{"compound": "Ni₂Pd₅Al", "space_group": "No. 55", "method": "r2SCAN meta-GGA", "electronic DOS at the Fermi energy [per eV per atom]": 0.56}
{"compound": "C₂₀H₁₂FeN₈Pd", "space_group": "No. 2", "method": "r2SCAN+rVV10 shifted to the HSE06 gap", "RI at 589 nm (vibration direction 11° from b)": 1.79, "refractive index n at 45° from [100] (λ = 589 nm)": 2.00, "n at 589 nm along the indicatrix axis 38° from the crystallographic c axis": 2.33}
{"compound": "Mn(H₂SO₄)₂(HSO₄)₂", "space_group": "No. 14", "method": "HSE06 hybrid DFT", "size of the largest magnetic moment inside any manganese atomic sphere [μ_B]": 4.27}
{"compound": "RbLiBi₂Mo₄O₁₆", "space_group": "No. 15", "method": "r2SCAN + SOC", "spin-orbit-induced spin splitting in the valence band [meV]": 0.00, "spin-splitting parameter α of the valence band [eV Å]": 0.00, "spin-orbit-induced spin splitting in the conduction band [meV]": 0.00, "conduction band spin splitting parameter α_c [eV Å]": 0.00}
{"compound": "BaPdS₂", "space_group": "No. 63", "method": "r2SCAN+rVV10", "zz component of the Ba electric-field-gradient tensor in its principal axis system [×10²¹ V/m²]": -11.8, "quadrupole asymmetry parameter for barium": 0.71, "magnitude of C_Q(Ba) [MHz]": 67.5, "highest NQR transition frequency for Ba [MHz]": 36.5, "zz component of the S electric-field-gradient tensor in its principal axis system [×10²¹ V/m²]": -12.7, "quadrupole asymmetry parameter for sulfur": 0.18}
{"compound": "ordered CaGa₃.₅Al₀.₅", "space_group": "No. 115", "method": "r2SCAN meta-GGA", "crystallographic density D_x [g cm⁻³]": 4.99}
{"compound": "Hf₃Co₈In", "space_group": "No. 156", "method": "r2SCAN meta-GGA", "In 5p electron count per atom (filled states)": 2.7, "In 5p-band center vs. E_F (occupied states) [eV]": -3.77}
{"compound": "CaZrPt₂", "space_group": "No. 123", "method": "r2SCAN meta-GGA", "zz component of the Ca electric-field-gradient tensor in its principal axis system [×10²¹ V/m²]": -2.17, "quadrupole asymmetry parameter for calcium": 0.00, "magnitude of C_Q(Ca) [MHz]": 2.14, "highest NQR transition frequency for Ca [MHz]": 0.459, "zz component of the Zr electric-field-gradient tensor in its principal axis system [×10²¹ V/m²]": 4.26, "quadrupole asymmetry parameter for zirconium": 0.00}
{"compound": "La₂CoF₈", "space_group": "No. 12", "method": "r2SCAN+U", "shear modulus of elasticity [GPa]": 23.9, "E-modulus [GPa]": 65.4, "Poisson coefficient": 0.37, "crystallographic density D_x [g cm⁻³]": 4.83, "bulk modulus [GPa]": 82.8, "Ranganathan–Ostoja-Starzewski anisotropy index": 12}
{"compound": "Ni₄Cu₂Zn", "space_group": "No. 12", "method": "r2SCAN meta-GGA", "incompressibility [GPa]": 188}
{"compound": "MgTaPd₂", "space_group": "No. 123", "method": "r2SCAN meta-GGA", "Bader volume averaged over Mg sites [Å^3]": 5.5, "Bader volume averaged over Ta sites [Å^3]": 14.6, "Bader volume averaged over Pd sites [Å^3]": 21.5}
{"compound": "HfPtGa₂", "space_group": "No. 63", "method": "r2SCAN meta-GGA", "reflectivity for light of wavelength 450 nm [%]": 53, "reflectivity for light of wavelength 550 nm [%]": 52, "reflectivity for light of wavelength 633 nm [%]": 53, "reflectivity for light of wavelength 650 nm [%]": 55}
{"compound": "ZnAuF₆", "space_group": "No. 14", "method": "r2SCAN meta-GGA", "average volume per atom [A^3/atom]": 13}
{"compound": "PbCrPa₂O₈", "space_group": "No. 65", "method": "r2SCAN meta-GGA", "incompressibility [GPa]": 154}
{"compound": "Ba₂Sr₃Al₅Sn", "space_group": "No. 187", "method": "r2SCAN meta-GGA", "average volume per atom [A^3/atom]": 30}
{"compound": "BaRu₄Ge₄", "space_group": "No. 87", "method": "r2SCAN meta-GGA", "calculated E_gap [eV]": 0.0}
{"compound": "Fr₂NaBiBr₆", "space_group": "No. 225", "method": "r2SCAN+rVV10", "average volume per atom [A^3/atom]": 37}
{"compound": "W₅N₆", "space_group": "No. 193", "method": "r2SCAN meta-GGA", "remark": "metallic, and in good metals electrons carry most of the heat", "Pugh's ductility index (B/G)": 1.46, "longitudinal speed of sound [km s⁻¹]": 6.85, "sound velocity v_T (shear mode) [km s⁻¹]": 4.10, "average elastic wave velocity v_m [km s⁻¹]": 4.54, "Debye temperature T_D [K]": 617, "minimum lattice thermal conductivity [W/m·K]": 1.7}
{"compound": "Ra₂ScO₃Cl", "space_group": "No. 129", "method": "r2SCAN shifted to the HSE06 gap", "n_o(589 nm)": 1.94, "n_c(589 nm)": 1.97}
{"compound": "Hf2Pt9Al", "space_group": "P4/mmm", "method": "r2SCAN meta-GGA", "Hf-5d N(E_F) per eV per Hf atom": 0.062, "Pt-5d N(E_F) per eV per Pt atom": 0.39, "Al-3p N(E_F) per eV per Al atom": 0.061}
{"compound": "Ca₂AgOsO₆", "space_group": "No. 146", "method": "HSE06 hybrid DFT", "calculated direct gap E_g^dir [eV]": 0.85}
{"compound": "Ti₄PTe₅", "space_group": "No. 12", "method": "r2SCAN meta-GGA", "C11 [GPa]": 101, "C12 [GPa]": 22.0, "C13 [GPa]": 18.5, "C22 [GPa]": 120, "C23 [GPa]": 39.4, "C33 [GPa]": 108}
{"compound": "CaCo(PO4)2", "space_group": "C2/m", "method": "HSE06 hybrid DFT", "calculated energy gap for one spin direction [eV]": 2.84}
{"compound": "Rb₃BiF₇", "space_group": "No. 8", "method": "r2SCAN meta-GGA", "Bader partial charge averaged over Rb sites [e]": 0.92, "Bader partial charge averaged over Bi sites [e]": 2.53, "Bader partial charge averaged over F sites [e]": -0.75}
{"compound": "Zr₂NbGe", "space_group": "No. 123", "method": "r2SCAN meta-GGA", "real dielectric function ε_1(633 nm)": 4.1, "imaginary part of the dielectric constant at a wavelength of 633 nm": 24}
{"compound": "Na₃AgU₂Se₆", "space_group": "No. 12", "method": "r2SCAN+rVV10", "Se 4p-band center vs. E_F (occupied states) [eV]": -2.90}
{"compound": "RbLiNd2Se4", "space_group": "Cmcm", "method": "r2SCAN+rVV10 shifted to the HSE06 gap", "zero-frequency electronic refractive index": 2.38, "optical dielectric constant": 5.67, "n at 589 nm": 2.58, "birefringence in the long-wavelength limit": 0.062, "birefringence Δn at 589 nm": 0.102, "photon energy at which the direct absorption coefficient reaches 1 μm⁻¹ [eV]": 2.62}
{"compound": "MgRuCuGa", "space_group": "No. 47", "method": "r2SCAN meta-GGA", "C11 [GPa]": 219, "C12 [GPa]": 128, "C13 [GPa]": 98.7, "C22 [GPa]": 275, "C23 [GPa]": 60.1, "C33 [GPa]": 230}
{"compound": "CeRuAl", "space_group": "Pnma", "method": "r2SCAN meta-GGA", "Al 3p electron count per atom (filled states)": 1.8, "Al 3p-band center vs. E_F (occupied states) [eV]": -2.66}
{"compound": "Ba₆PSe₂Br₃", "space_group": "No. 12", "method": "r2SCAN+rVV10", "Ba 5p electron count per atom (filled states)": 5.9, "Ba 5p-band center vs. E_F (occupied states) [eV]": -14.80, "P 3p electron count per atom (filled states)": 5.0, "P 3p-band center vs. E_F (occupied states) [eV]": -2.32, "Se 4p electron count per atom (filled states)": 5.4, "Se 4p-band center vs. E_F (occupied states) [eV]": -3.88}
{"compound": "Na₃CrO₄", "space_group": "No. 4", "method": "r2SCAN+U shifted to the HSE06 gap", "calculated E_onset − E_g [eV]": 0.10, "photon energy at which the direct absorption coefficient reaches 10 μm⁻¹ [eV]": 2.65, "direct optical absorption coefficient α at λ = 589 nm [per μm]": 0.00, "maximum theoretical PV efficiency for a 0.5-micrometer-thick absorber (direct absorption only) [%]": 4.8}
{"compound": "CaNpVO₆", "space_group": "No. 15", "method": "r2SCAN meta-GGA", "Np-site μ_spin magnitude (incl. SOC) [μ_B]": 1.45}